DFT results

Within r²SCAN on HSE06 geometries, the Au-Se pair (Au_Si–Se_Si) in Si (charge 0, spin 1/2, about Cs symmetry, nucleus: Si with 3 Si at 2.32 to 2.33 Å and 1 Au at 2.35 Å, 2.35 Å from the atom with the most spin) (remark: sensitive to the k-mesh) is found to have a ∫(ρ↑ − ρ↓) dV over the atom's Voronoi cell of 0.008 electrons.
Within DD-r²SCAN, the C-Mg pair (C_Si–Mg_Si) in 4H-CSi (ground-state structure at each charge state q) (remark: the spin is unsure; not checked against measurements) is found to have a lowest eigenvalue of the elastic dipole tensor in charge state 0 (positive for lattice expansion) of -3.2 eV, an intermediate principal elastic dipole component, charge 0 (sign convention: positive = expansive) of -0.7 eV and a largest principal value of the elastic dipole tensor in charge state 0 (positive for lattice expansion) of 16.2 eV.
The recoil ejection of MgF4 from the surface of initially bare MgO(100), with O replaced by 2 F at 8.5 per nm² (kick along the outward normal to the group MgF4 as a whole with ligands that it shared with its neighbours, which has 1 Mg-O and 6 F-Mg bonds to the surface and whose Mg is outermost, 1.41 nm² cell at 0 K, one trajectory after a recoil of 11.25 eV, the departing fragment being the kicked atoms with any ligands that hung on them, less any that have broken away) was studied in r²SCAN molecular dynamics, where its magnetization inside the outgoing fragment's atomic spheres at 191.76 fs equals 0.00 Bohr magnetons.
Within LAK on r²SCAN geometries, an O atom (bonded to 3 Ga and 1 Zn; 3.47 Å from the defect) at an O vacancy (charge +2; the missing O was bonded to 2 Ga and 1 Zn; nearest metals Zn at 1.6 Å, Ga at 2.2 Å, Ga at 2.6 Å, Zn at 3.2 Å and Ga at 3.3 Å) in gallium zinc oxide (amorphous, 1 Ga per 1 Zn) (remark: such values missed their lab check; a learned potential made the glass; includes a lasting rearrangement of the glass) is found to have a ¹⁷O quadrupole coupling constant (C_Q) of 2.37 MHz.
Within r²SCAN+rVV10, a ferroelectric Pca2_1 ZrO2(001) film sandwiched between W(110) electrodes under short-circuit conditions (8 cation planes thick, bcc W strained to fit the film, abrupt single-domain model, polarization counted from cubic fluorite, with 1/2 F added for each outermost cation at its top interface, polarized away from the top interface, at the interface that the polarization points away from) (remark: not checked against measurements) is found to have an areal density of O(film)–W(electrode) contacts of 17.5 per nm², a minimum distance between O in the film and W in the electrode of 1.98 Å, a mean contact distance d(O_film–W_electrode) of 2.16 Å, an areal density of F(film)–W(electrode) contacts of 5.0 per nm², a minimum distance between F in the film and W in the electrode of 2.30 Å and a mean contact distance d(F_film–W_electrode) of 2.34 Å.
Cleavage on the (100) plane of RuTi in Pm-3m, cubic (cleavage between adjacent Ti and Ru planes spaced 1.53 Å apart) was studied in r²SCAN+rVV10 on r²SCAN geometries (remark: not checked against measurements; r2SCAN probably overstates the clean faces' magnetism), where its Griffith work of fracture after relaxation in a 1×1 in-plane cell (both fracture surfaces together) equals 6.94 J/m^2, its sum of the unrelaxed surface energies of the two cleavage faces (γ_1 + γ_2) equals 7.60 J/m^2 and its σ_max of the rigid traction–separation curve (estimated at the r²SCAN peak position) equals 45.4 GPa.
An interstitial Mg atom in antimonselite (Sb2Se3) was studied in r²SCAN+rVV10, where its Bader charge on Mg for defect charge state q = +2 equals 1.66 e and its Bader charge on Mg for defect charge state q = 0 equals 1.62 e.
Within harmonic transition-state theory on rev-vdW-DF2, the reaction Ti(CH2)(CH3)Cp2* → Ti(CH3)Cp2* + CH2* on N/Ti-terminated TiN(100) (remark: this method missed its lab check on barriers; the barrier may be too low, as DFT didn't follow the whole path) is found to have a log₁₀ of the forward rate constant k_f (s⁻¹) at 200 °C of 0.1, a log₁₀ of the forward rate constant k_f (s⁻¹) at 300 °C of 2.5, a log₁₀ of the forward rate constant k_f (s⁻¹) at 400 °C of 4.2 and a log10(k_rev/s⁻¹) at 300 °C, per site at unit coverages of 3.3.
Os replacing Ti in rutile O2Ti (charge +3, spin 1/2, about D2h symmetry, nucleus: Ti with 6 O at 1.91 to 2.09 Å, 3.64 Å from the atom with the most spin, mean of 4 alike) was studied in DD-PBE0 on HSE06 geometries (remark: hardly checked against measurements for such a metal), where its ⁴⁷Ti Fermi contact term a_iso equals -3.08 MHz and its dipolar hyperfine constant T for ⁴⁷Ti (A∥ = a_iso + 2T) equals -0.42 MHz.
Within LDA, Hf0.5Zr0.5O2:Sn (6.25 cat%) in the monoclinic P21/c phase (coherent with the (001) plane of the polar phase at +2% biaxial strain, in its own most stable orientation, one SQS supercell (Hf15Zr15Sn2O64)) (remark: not checked against measurements) is found to have a relative energy (polar Pca2_1 film = 0) of -70.4 meV per formula unit.
Within HSE06, an interstitial Ir atom in monoclinic HfO2 in P21/c, monoclinic (charge 0, spin 1/2, about C1 symmetry, nucleus: O with 3 Hf at 2.05 to 2.18 Å and 1 Ir at 2.47 Å, 2.47 Å from the atom with the most spin) (remark: this charge is never the stable one; the sign means little, as η is near 1) is found to have a ¹⁷O C_Q of 1.28 MHz and a nuclear quadrupole coupling asymmetry η of 0.97.
one aluminum atom on an unsupported, defect-free monolayer of 1T-ZrS2 was studied in HSE06+rVV10 on r²SCAN+rVV10 geometries (remark: the same calculation in r2SCAN+rVV10 missed its lab check), where its E_sheet + E_free atom − E_sheet+atom at the most stable site equals 2.54 eV.
Si on P's site at the P core of the 30° Shockley partial in InP in F-43m, cubic (Burgers vector 1/6⟨112⟩, line along ⟨110⟩, glide plane (111), core structure: glide set, with its core atoms paired along the line, one defect per 16.7 Å of line) was studied in r2SCAN (remark: this method missed its lab check in Si; includes the potential of a charged line, which depends on the cell), where its segregation energy to the dislocation with E_F at VBM + 0.49 eV, sign chosen so that positive means attraction equals 0.71 eV and its segregation energy to the dislocation with E_F at VBM + 0.99 eV, sign chosen so that positive means attraction equals 0.71 eV.
NH3(ads) → NH2(ads) + H(ads) on Mo(321) at a NH precoverage of 14.4 nm⁻² (slab cell with a surface area of 1.11 nm²) was studied in rev-vdW-DF2 (remark: this method missed its lab check on clean surfaces' barriers; the search may have missed a lower arrangement of the layer), where its forward activation barrier from the adsorbed reactant equals 0.46 eV, its transition-state energy relative to the separately adsorbed products equals 1.85 eV and its E_TS(covered) − E_TS(clean), both relative to the gas phase equals 0.30 eV.
wurtzite-type GaN substituted with calcium on 18.8% of the cation sites and compensating nitrogen vacancies on 6.25% of the nitrogen sites (zero external stress, random alloy modelled by one Ga39Ca9N45 SQS) was studied in HSE06 (remark: not checked against measurements), where its longitudinal acoustic velocity along c (open circuit) equals 6.96 km/s.
Within r²SCAN+rVV10//rev-vdW-DF2, the cleavage of the bond to H in SiH3N(C(CH3)(NCH(CH3)2))(CH(CH3)2)* yielding SiH2N(C(CH3)(NCH(CH3)2))(CH(CH3)2)* and one H adatom on the Ni-terminated δ-Ni2Si(100) slab (bulk axes b < a < c) (remark: the same calculation in rev-vdW-DF2 missed its lab check; a lower, chelated state may have been missed; it probably has a faster way to split) is found to have a forward activation barrier from the adsorbed reactant of 0.00 eV.